Within hybrid DFT (HSE06), Cs2TeO4 (Pnma) is found to have a computed band-gap energy of 4.9 eV.
La$_2$CoN (P$\bar{3}$m1) was studied in DFT (r2SCAN) (remark: the magnetic order is undecided), where its net spin moment equals 0.1 μB/atom.
B$_5$PSe$_2$S$_2$ (P3m1) was studied in DFT (r2SCAN), where its enthalpy of formation equals -0.3 eV atom⁻¹.
Within r2SCAN+U+rVV10, LiCd$_{13}$Ti$_6$Cl$_{38}$ (P1) (remark: the magnetic order is undecided) is found to have a largest local moment of 1.56 μB and a μ$_{0M}$ of 0.01 T.
AgMnCl4 (Fdd2) was studied in r2SCAN+U, where its volume per atom equals 23 A^3/atom.
Within DFT (r2SCAN), Y$_2$NiBC$_2$ (P4/nmm) is found to have a volume per atom of 14 A^3/atom.
Cs$_8$Co$_2$S$_5$Br$_3$ (Cm) was studied in DFT (r2SCAN), where its computed direct gap E$_g$^dir equals 0.67 eV.
YbCO (C2/m) was studied in the free ion's multiplets, where its effective magnetic moment of the free f ion at 300 K equals 4.5 μB.
Within DFT (r2SCAN), BeCm2TiO6 (R-3) is found to have an enthalpy of formation of -3.3 eV atom⁻¹.
Within r2SCAN+U, BaMnSi$_2$O$_6$ (Pmn2$_1$) is found to have an enthalpy of formation of -3.0 eV atom⁻¹.
Na$_5$CuO$_2$S (P4/mmm) was studied in DFT-PBE, where its enthalpy of formation equals -1.1 eV atom⁻¹.
FeRuO$_4$ (P2$_1$/c) was studied in DFT (r2SCAN), where its enthalpy of formation equals -1.3 eV atom⁻¹.